First-principles data

We ran GGA-PBE on Cs3Ag2AuBi2 in C2/m and found that its magnetization M is 0.00 μB per atom.
When C1 F1 Mg1 O3 Rb1 in P-62m is calculated with r²SCAN, the magnetization M is 0.00 μB per atom.
We ran r2SCAN+rVV10 on Co1 K1 O2 in Cmcm and found that its magnetization M is 0.00 μB per atom.
We ran GGA-PBE on P1 S1 Ti2 in P63/mmc and found that its magnetization M is 0.00 μB per atom.
When B3 Nb2 in P4/mbm is calculated with GGA-PBE, the magnetization M is 0.00 μB per atom.
When Li1 Mg1 P1 in R-3m is calculated with LAK, the magnetization M is 0.00 μB per atom.
When Mn4Ni3Cu3Al2 in P-6m2 is calculated with r²SCAN, the magnetization M is 0.00 μB per atom.
When Cu2 Fe2 S3 Te1 in C2 is calculated with r²SCAN, the magnetization M is 0.00 μB per atom.
We ran r2SCAN+rVV10 on C32 F21 K7 Si3 in P3 and found that its magnetization M is 0.00 μB per atom.
We ran r²SCAN on Cu2SO4 in Fddd and found that its magnetization M is 0.00 μB per atom.
We ran optB86b-vdW on CaHfPt2Sb2 in P-4m2 and found that its magnetization M is 0.00 μB per atom.
We ran r2SCAN+rVV10 on O3 Pb2 in Pmn21 and found that its magnetization M is 0.00 μB per atom.
We ran r²SCAN on Re2 Ta1 V1 in Fm-3m and found that its magnetization M is 0.00 μB per atom.
When Al1 F4 Tl1 in P4/mmm is calculated with r²SCAN, the magnetization M is 0.00 μB per atom.
When Cs1 F11 Sb2 in P21/c is calculated with r2SCAN+rVV10, the magnetization M is 0.00 μB per atom.
We ran r²SCAN on Ba2 Mn1 Na5 Si2 in Amm2 and found that its magnetization M is 0.00 μB per atom.
When Al2 Ca1 Ge2 in P-3m1 is calculated with GGA-PBE, the magnetization M is 0.00 μB per atom.
When Ba3 Ir2 O9 in R-3m is calculated with r2SCAN+rVV10, the magnetization M is 0.00 μB per atom.
We ran HSE on Ba3 S6 Tm2 in R-3c (remark: 4f moments left out) and found that its magnetization M is 0.00 μB per atom.
When K1 Pb2 S3 Tl1 in P-1 is calculated with r2SCAN+rVV10, the magnetization M is 0.00 μB per atom.
We ran GGA-PBE on Cl5 Cs3 Ni1 in I4/mcm and found that its magnetization M is 0.22 μB per atom.
We ran r2SCAN+rVV10 on Cu1 Na1 O1 in I4/mmm and found that its magnetization M is 0.00 μB per atom.
We ran r2SCAN+rVV10 on In2 K1 Na1 Po4 in P4/mcc and found that its magnetization M is 0.00 μB per atom.
We ran r²SCAN on PtBi2 in P31m and found that its magnetization M is 0.00 μB per atom.
When PrSiB3 in I41/amd is calculated with GGA-PBE (remark: 4f moments left out), the magnetization M is 0.00 μB per atom.
When Cl6 Hg1 Zn2 in C2/m is calculated with r2SCAN+rVV10, the magnetization M is 0.00 μB per atom.
When HfCuAl in Cmcm is calculated with r²SCAN, the magnetization M is 0.30 μB per atom.
When F6 Li1 Nb1 V1 in P42nm is calculated with r2SCAN+U, the magnetization M is 0.00 μB per atom.
We ran GGA-PBE on Ga1 Ir2 La1 Sn1 in P4/nmm and found that its magnetization M is 0.00 μB per atom.
When Ca2ZrCl8 in P21/c is calculated with r2SCAN+rVV10, the magnetization M is 0.00 μB per atom.
When C2 Ti1 V1 in Fd-3m is calculated with r²SCAN, the magnetization M is 0.00 μB per atom.
When CsAu2As in Fd-3m is calculated with HSEsol, the magnetization M is 0.00 μB per atom.